| Formula | Symmetry | System | Theory | Volume [Å^3/atom] |
|---|---|---|---|---|
| zirconium diselenide | R-3m | -1.5% (0001) biaxial strain | PET-OMat-S+D3(BJ) (machine-learned potential) | 25 |